Calculations on Co5NiAl2 in I4/mmm with DFT (PBEsol) (remark: doubtful: the cell and its end members may not have kept one structure) yield an energy of mixing from Ni3Al and Co3Al in the Pm-3m structure of 3.069 meV/atom.